First-principles data

MgPt<sub>7</sub> (No. 225)
functional: isotropic Eliashberg theory in r2SCAN
T<sub>c</sub> (isotropic Migdal–Eliashberg): 0.6 K

Y<sub>2</sub>ZrN<sub>3</sub> (No. 71)
functional: isotropic Eliashberg theory in r2SCAN
T<sub>c</sub> (isotropic Migdal–Eliashberg): 0.9 K

ThSi2-type YSi<sub>2</sub> (No. 141)
functional: isotropic Eliashberg theory in PBEsol
T<sub>c</sub> (isotropic Migdal–Eliashberg): 3.9 K

AlB2-type ScB<sub>2</sub>
functional: isotropic Eliashberg theory in PBEsol
T<sub>c</sub> (isotropic Migdal–Eliashberg): 0.0 K

Nb<sub>3</sub>WSe<sub>8</sub> (No. 6)
functional: isotropic Eliashberg theory in PBEsol
T<sub>c</sub> (isotropic Migdal–Eliashberg): 13.4 K

Sc2AgSi2 (P4/mbm)
functional: isotropic Eliashberg theory in r2SCAN
T<sub>c</sub> (isotropic Migdal–Eliashberg): 0.4 K

LaRhGa<sub>4</sub> (No. 51), spin-orbit: if heavy
functional: isotropic Eliashberg theory in r2SCAN
T<sub>c</sub> (isotropic Migdal–Eliashberg): 0.3 K

Er<sub>3</sub>Cu<sub>2</sub>Ga<sub>3</sub> (No. 63)
functional: isotropic Eliashberg theory in r2SCAN
T<sub>c</sub> (isotropic Migdal–Eliashberg): 0.2 K

Ti<sub>4</sub>ON<sub>3</sub> (No. 221)
functional: isotropic Eliashberg theory in r2SCAN
T<sub>c</sub> (isotropic Migdal–Eliashberg): 22.6 K

CaPdIn<sub>4</sub> (No. 51), spin-orbit: if heavy
functional: isotropic Eliashberg theory in r2SCAN
T<sub>c</sub> (isotropic Migdal–Eliashberg): 0.2 K

Y<sub>5</sub>Sb<sub>4</sub>S (No. 166), spin-orbit: if heavy
functional: Eliashberg theory (on r2SCAN's linear response, with PBEsol's spin-orbit correction)
T<sub>c</sub> (isotropic Migdal–Eliashberg): 0.0 K
anisotropic Eliashberg T<sub>c</sub> (r2SCAN, with any spin-orbit correction): 0.0 K
electron-phonon coupling parameter λ<sub>el</sub>-ph: 0.26
Allen-Dynes logarithmic average frequency ω<sub>ln</sub> (r2SCAN, any SOC correction included): 15.2 meV
Sommerfeld coefficient γ (r2SCAN, SOC-corrected where applicable): 6.35 mJ/(mol K²)
product λ⟨ω²⟩ of EPC constant and mean square phonon frequency in r2SCAN, with any SOC correction: 77 meV²

Pr<sub>2</sub>Ni<sub>2</sub>In (No. 127)
functional: isotropic Eliashberg theory in r2SCAN
T<sub>c</sub> (isotropic Migdal–Eliashberg): 1.0 K

NiAs-type TiAs (P63/mmc)
functional: isotropic Eliashberg theory in r2SCAN
T<sub>c</sub> (isotropic Migdal–Eliashberg): 0.0 K

Ag<sub>3</sub>Al<sub>5</sub> (No. 8)
functional: isotropic Eliashberg theory in r2SCAN
T<sub>c</sub> (isotropic Migdal–Eliashberg): 0.0 K

rock-salt TiN
functional: isotropic Eliashberg theory in PBEsol
T<sub>c</sub> (isotropic Migdal–Eliashberg): 8.6 K
experiment: superconducting temperature = 5.6 K (rock-salt (B1))

AlZr<sub>3</sub>N<sub>2</sub> (No. 194)
functional: isotropic Eliashberg theory in r2SCAN
T<sub>c</sub> (isotropic Migdal–Eliashberg): 1.4 K